Calculated properties

shorted FeCAP made of (001)-oriented Pca21 ZrO$_{2}$ and Ti(0001) electrodes, 8 cation layers thick, hcp Ti strained to match the film, abrupt interfaces, single domain, polarization relative to cubic fluorite by PBEsol with a finer k-mesh on r²SCAN+rVV10 geometries (remark: the same calculation in r2SCAN+rVV10 missed its lab check; includes any change in the interface's bonding) → change in electron Schottky barrier height on polarization reversal (P away from minus toward the electrode) 0.05 eV
glassy Si$_{2}$N$_{2}$O, reaction Si-N + HF → Si-F + H-N of one molecule with one Si-N bond, single bond of length 1.73 Å chosen for a low saddle-point energy, nearest neighbours 3 O and 1 N for the attacked Si and 3 Si for the leaving N, angles to the bond at the latter 116° and 123° by r²SCAN on r²SCAN+rVV10 geometries (remark: not checked against measurements; a learned potential made the glass) → energy of the pre-reaction complex relative to the gas-phase molecule and the bare glass -0.13 eV
low-density non-crystalline InGaZnO$_{4}$ (mass density 4.75 g/cm³), O atom (neighbours Zn at 1.85 Å (which has 3 O), Ga at 1.90 Å (4 O), In at 2.12 Å (3 O); 2.68 Å from the defect) at an O vacancy (charge 0; the missing O was bonded to 2 In and 1 Zn; nearest metals In at 2.1 Å, In at 2.2 Å, Zn at 2.5 Å, Zn at 2.8 Å and Zn at 3.6 Å) by LAK with a full core hole on r²SCAN geometries (remark: such values missed their lab check; a learned potential made the glass) → change in oxygen K-edge X-ray absorption onset energy from that of the same atom without the defect -0.44 eV, O K-edge XANES centroid shift (same atom, with defect minus without) -0.19 eV
one adsorbed gold atom on the (100) surface of Au by r²SCAN+rVV10 (remark: this method missed its lab check on barriers) → lowest hopping diffusion barrier 0.714 eV, E$_{exch}$, barrier for swapping with a top-layer atom 0.296 eV
gaseous Si(nBu)F2, name: butyldifluorosilicon by binary-encounter-Bethe (BEB) theory on Hartree-Fock orbitals with an ωB97M-V threshold (remark: not checked against measurements) → k$_{ion}$ (Maxwellian electrons, k$_{BT}$ = 2 eV) 2.7e-16 m³/s, k$_{ion}$ (Maxwellian electrons, k$_{BT}$ = 3 eV) 2.1e-15 m³/s, k$_{ion}$ (Maxwellian electrons, k$_{BT}$ = 5 eV) 1.5e-14 m³/s, k$_{ion}$ (Maxwellian electrons, k$_{BT}$ = 10 eV) 8.5e-14 m³/s
amorphous In-Ga oxide (In:Ga = 1:5), Ga atom (bonded to 4 O; 3.00 Å from the defect) at an O vacancy holding one H (charge -1; as H on metal; the missing O was bonded to 3 Ga; nearest metals Ga at 1.6 Å, In at 1.8 Å, Ga at 2.1 Å, Ga at 3.1 Å and Ga at 3.4 Å) by HSE06 on r²SCAN geometries (remark: such values missed their lab check; a learned potential made the glass; metals trap two of the electrons, and in HSE06 such forms are almost never as stable as charge +1) → ⁷¹Ga QCC (C_Q) -20.5 MHz
aluminum arsenide (AlAs), O dopant on an As site (O$_{\mathrm{As}}$), lowest formation energy configuration for each q by DFT-r2SCAN (remark: not checked against measurements) → P$_{min}$ (q = +1, E$_{F}$ at VBM), lowest principal value of the elastic dipole tensor P$_{ij}$ (P > 0 for expansion) -13.4 eV, elastic dipole P$_{mid}$ (intermediate eigenvalue, positive for outward expansion of the crystal), charge +1, E$_{F}$ = VBM -13.4 eV, largest elastic dipole eigenvalue at charge +1, Fermi energy at the valence-band maximum (positive if the lattice expands) -0.8 eV
OH-terminated amorphous SiO$_{2}$ (4.1 OH nm⁻²), reaction O-H* + HfCl4 → O-HfCl3* + HCl at a full inhibitor layer of trimethoxy(phenyl)silane (bound by SiPh(OMe)3 + H* → SiC8H11O2* + CH4O; 2.1 per nm²), 10 Pa gas pressure, 1.45 nm² cell by transition-state theory on r²SCAN+rVV10 (remark: not checked against measurements; one patch of a glass that a learned potential made; the slab has a lower form; with estimated vibrations) → common logarithm of k$_{des}$ in s⁻¹ for the volatile product at 250 °C 12.8, log10 of the reaction probability per surface collision at 250 °C 0.0
C-type dysprosium oxide, Mo dopant on a Dy site (Mo$_{\mathrm{Dy}}$), substitutional site 8a, coordination number 6 with O ligands, mean bond length at the site 2.28 Å by DD-RSH-CAM → emission linewidth at 300 K for electron capture by the +2 charge state 0.74 eV
the transition state of the gas-phase silylation SiF4 + Si2H6 → SiH3SiF3 + SiH3F, singlet path by ωB97X-D3(BJ) → interatomic distance R(Si-F) of the incipient bond 1.90 angstrom, Si–F Mayer bond order (forming bond) 0.49
first intermediate for V-O bond breaking with aqueous HF$_{2}$⁻ as the etching species (V$_{2}$O$_{5}$ represented by the VO(OH)$_{2}$-OVO(OH)$_{2}$ cluster), 3 further explicit waters, etchant at 1 mol/L, a path on which the metal first binds the new group; at this point: with the bond whole and a new group other than water on the metal by B3LYP-D4/C-PCM → vanadium–oxygen separation along the bond to the leaving group 1.778 angstrom, V–F bond distance (new bond) 1.798 angstrom, bond angle between the newly attached and departing groups 109 degrees
CH$_{2}$C(CH$_{2}$)N* → CH$_{2}$CN* + CH$_{2}$* on Cu(111) by r²SCAN+rVV10//rev-vdW-DF2 (remark: the same calculation in rev-vdW-DF2 missed its lab check) → forward barrier E$_{a}$,fwd, referenced to the adsorbed reactant 1.25 eV
acid dissociation [WO$_{2}$(C$_{2}$H$_{4}$O$_{2}$)(OH)$_{2}$(H$_{2}$O)] ⇌ [WO$_{2}$(C$_{2}$H$_{3}$O$_{2}$)(OH)$_{2}$(H$_{2}$O)]⁻ + H⁺ in water, ligand, in any protonation state: acetate by ωB97M-V/C-PCM//B3LYP-D4 with no outer waters and a literature proton hydration energy (remark: the same calculation in ωB97M-V/SMD missed its lab check) → ionisation constant pKa at 25 °C 0.0
stepped silicon (001)-(2×1) surface, nonrebonded SB edge structure, all other surface sites capped by H, reaction SiHCl(g) → SiHCl* (addition to dangling bonds; the Si atom bridges the two sites) at two neighbouring atoms of a step's edge (bare Si and bare Si), cell cross-section 4.73 nm² parallel to the surface by rev-vdW-DF2//r²SCAN+rVV10 (remark: not checked against measurements) → reaction energy from separated reactants to product -3.41 eV
reaction NCl$_{2}$(g) + e⁻ → NCl⁺(g) + Cl⁻(g) + e⁻ by B2GP-PLYP-D3(BJ)//ωB97X-D3(BJ) (remark: not checked against measurements) → thermodynamic energy threshold E$_{thr}$ at 0 K 9.18 eV
[TiCl$_{2}$(H$_{2}$O)$_{4}$]+ in water, octahedral, spin multiplicity 2 by B3LYP-D4/C-PCM with no outer waters → shortest bonded Ti–Cl distance 2.312 angstrom, longest Ti–Cl bond length 2.375 angstrom, shortest Ti–OH2 bond length 2.097 angstrom, longest Ti–O(aqua) distance 2.171 angstrom
fragmentation of gaseous AsCl$_{2}$(NCO) into AsCl$_{2}$ and NCO⁻ upon electron capture by PBE0-D3(BJ)//ωB97X-D3(BJ) (remark: not checked against measurements) → thermodynamic energy threshold E$_{thr}$ at 0 K -0.19 eV
CH$_{2}$C/Mo(110) by optB88-vdW//rev-vdW-DF2 (remark: the same calculation in rev-vdW-DF2 missed its lab check; some starts fell apart, so it may be short-lived) → E$_{f}$ (vs. CH$_{4}$(g), H$_{2}$(g)) 1.34 eV
gaseous MoH(CO)5, name: pentacarbonylhydridomolybdenum by binary-encounter-Bethe (BEB) theory on Hartree-Fock orbitals with an ωB97M-V threshold (remark: not checked against measurements; its ionization threshold is unsure; Hartree-Fock's electronic state may differ from DFT's) → total EI cross section (10 eV) 0.350 Å², total EI cross section (12 eV) 1.12 Å², total EI cross section (15 eV) 2.35 Å², total EI cross section (20 eV) 4.74 Å², total EI cross section (30 eV) 10.2 Å², total EI cross section (50 eV) 15.4 Å²
sapphire (alumina), H interstitial defect adjacent to a Ca dopant on an Al site (H$_{\mathrm{i}}$–Ca$_{\mathrm{Al}}$), charge +2, C1 symmetry, local vibrational mode: the 2nd highest of 2, a bend or wag of H across its bond to O by DFT-r2SCAN → harmonic frequency 1244 cm^-1, harmonic vibrational frequency of the deuterated defect (H → D) 918 cm^-1
Rh3Pb2Se2 (R-3m), r2SCAN structure by LAK + Boltzmann transport with a constant mean free path (remark: the same calculation in r2SCAN missed its lab check; the mean Hall coefficient's sign depends on the scattering that is assumed) → ordinary Hall coefficient R$_{0}$ at 295 K in a weak field parallel to a (negative for electron-like carriers) 2.96 ×10⁻¹⁰ m³/C, normal Hall coefficient at 295 K in a weak magnetic field parallel to c (negative for n-type conduction) 2.59 ×10⁻¹⁰ m³/C, ordinary Hall coefficient R$_{0}$ in the weak-field limit at 295 K, averaged over directions (negative for electron-like carriers) 2.83 ×10⁻¹⁰ m³/C
Al(N(CH$_{3}$)$_{3}$) dissociation to Al + N(CH$_{3}$)$_{3}$ (all species adsorbed on Ru(0001)) by rev-vdW-DF2 (remark: this method puts whole depositions too far uphill) → reaction energy for separately adsorbed reactants and products 0.30 eV
zinc-blende GaAs (F-43m), Sc on Ga's site, neutral by DFT-HSE06 (remark: from a small supercell, whose images affect the defect strongly) → d(Sc–As) for the 4 closest As atoms 2.59 angstrom, spring constant along the Sc–As axis for each of the 4 nearest As atoms 7.0 eV/Å²
SiO$_{2}$ on biaxially strained Si$_{0.75}$Ge$_{0.25}$(001) (in-plane lattice constant of Si), Si dangling bond (backed by two Si and one Ge, a centre of the Pb family) near the interface, 0.9 Å into the Si0.75Ge0.25 from interface 1, total charge 0, reaction: Si-H → bare Si + H on a nearby anion by HISS (remark: one path at one site in one model; the same calculation in HSE06 missed its lab check) → E$_{a}$,fwd 2.28 eV, activation energy of the reverse reaction 0.13 eV, ΔE = E$_{final}$ − E$_{initial}$ 2.15 eV
single Al adatom on free-standing pristine graphene by HSE06+rVV10 on r²SCAN+rVV10 geometries (remark: not checked against measurements) → through-plane migration barrier across the sheet from the landing site 9.14 eV
polar orthorhombic (Pca21) ZrO$_{2}$ with Ge on 6.25% of the cation sites, (001) film, -2% biaxial strain, Zr$_{30}$Ge$_{2}$O$_{64}$ SQS cell, homogeneous polarization switching via the tetragonal phase by DFT-r2SCAN (remark: the same calculation in r2SCAN+rVV10 missed its lab check; real films switch at far lower fields) → E$_{c}$ (intrinsic, max. path slope, forward) 10.8 MV/cm, theoretical intrinsic coercivity from the steepest slope of the polarization-reversal path, backward 8.2 MV/cm
wurtzite CoO(0001) with 5.7 bridging OH per nm² (a model of cobalt's native oxide), reaction [C2H3O2]* + HfCl4 → Cl* + [C2H3O2]HfCl3* at a full inhibitor layer of acetic acid (bound by AcOH + OH* → C2H3O2* + H2O; 5.7 per nm²), 1.40 nm² cell by r²SCAN+rVV10 (remark: an unconfirmed saddle) → Bader charge on the reacting Co atom in the transition state 1.31 e, Bader charge on the reacting O atom in the transition state -1.29 e, Bader charge on the reacting Hf atom in the transition state 2.52 e, Bader charge on the reacting Cl atom in the transition state -0.64 e
beta-silicon nitride, Pt interstitial defect (Pt$_{\mathrm{i}}$), spin-polarized, total moment 0 μB at charge state 0 and 1 μB at charge state -1 by DFT-r2SCAN (remark: one charge is never the lowest (negative U); such energies were too low in their lab check) → E$_{em}$^vert (e⁻ capture, initial q = 0) 0.56 eV, vertical photoionisation energy for electron release from charge state -1 2.63 eV, vertical transition energy for radiative hole capture, initial charge state -1 2.36 eV, E$_{opt}$ (vertical), hole photoionization to the valence band from charge 0 4.43 eV
reaction of Si(OH)(CH$_{3}$)(OSiH$_{3}$)$_{2}$ with H$_{2}$O in water to give CH$_{4}$ and Si(OH)$_{2}$(OSiH$_{3}$)$_{2}$, 1 M undissociated species in pure water, implicit solvent only by PBE0-D3(BJ)/SMD//B3LYP-D4 (remark: checked against only a few measurements) → Gibbs free energy of reaction at 25 °C -90.3 kJ mol⁻¹
the reaction SiBr3I* → SiBr2I* + Br* on Si-terminated ZrSi2(021) (axes c < a < b) by harmonic transition-state theory on rev-vdW-DF2 (remark: this method missed its lab check on barriers; the path may rise further; only an estimate, as no saddle converged) → log10(k$_{1}$/s⁻¹), forward step, T = 200 °C 11.8, log10(k$_{1}$/s⁻¹), forward step, T = 300 °C 11.9, log10(k$_{1}$/s⁻¹), forward step, T = 400 °C 11.9, 300 °C reverse rate constant per site at unit coverages, log10(k/s⁻¹) -3.4, reactive sticking coefficient at 300 °C (log10) 0.0
GaN(0001) with co-adsorbed H on surrounding sites, reaction NH3(g) + C2H5* → NH2* + C2H6(g) (exchange with a surface group; the molecule's H atom bonds to the surface group's C atom, and the rest of the molecule stays on the surface) at a surface Ga atom, H on 3 of every 4 surface atoms, including a neighbouring Ga, 1.05 nm² slab cell by r²SCAN+rVV10 → ZPE shift of the forward reaction barrier, from the adsorbed state -0.15 eV, ZPE contribution to the saddle-point energy relative to the separated reactants -0.01 eV, ZPE correction to the adsorption energy of the unreacted adsorbed state 0.13 eV, ZPE correction to the reaction energy, separated reactants → separated products 0.07 eV
initially bare bixbyite Y2O3(111), after adsorbing 9.3 HCl per nm², 1.94 nm² cell by r²SCAN+rVV10 (remark: a rebuilt layer, which a real surface needn't reach; from a provisional projection) → mean ICOHP in the starting surface of the oxygen–yttrium back bonds that remain intact, surface O subsequently bonded to 1 added H -3.90 eV, average O-Y back-bond ICOHP after surface modification (unbroken bonds, surface O with 1 added H) -2.90 eV